First-principles data

amorphous In-Zn oxide (In:Zn = 2:1), In atom (bonded to 4 O and 1 H; to 4 O without the defect; 2.07 Å from the defect) at an O vacancy holding one H (charge -1; as H on metal; the missing O was bonded to 3 In; nearest metals In at 1.7 Å, In at 2.3 Å, In at 2.5 Å, In at 3.0 Å and In at 3.0 Å) by DFT-r2SCAN (remark: not checked against measurements; a learned potential made the glass; the structure isn't a minimum in HSE06; it may ionize in a larger cell; metals trap two of the electrons, and in HSE06 such forms are almost never as stable as charge +1; without the cell's charged background, about 0.2 eV higher per unit of positive charge; with the core hole its sign may differ) -> initial-state chemical shift of the In 1s binding energy from its mean in the defect-free film 0.30 eV, change in the atom's initial-state In 1s binding energy on introducing the defect -0.28 eV
amorphous indium gallium zinc oxide with an atomic ratio of In:Ga:Zn = 3:1:1, In atom (bonded to 6 O; 3.75 Å from the defect) at an O vacancy with one H 2.2 Å away (charge -1; as H on metal; the missing O was bonded to 4 In; the metals nearest to the vacant site are In at 1.8 Å, In at 2.0 Å, In at 2.4 Å, In at 2.6 Å and In at 3.7 Å) by DFT-r2SCAN (remark: not checked against measurements; a learned potential made the glass; it may ionize in a larger cell; metals trap two of the electrons, and in HSE06 such forms are almost never as stable as charge +1; without the cell's charged background, about 0.2 eV higher per unit of positive charge; with the core hole its sign may differ) -> initial-state chemical shift of the In 1s binding energy from its mean in the defect-free film 0.12 eV, change in the atom's initial-state In 1s binding energy on introducing the defect 0.06 eV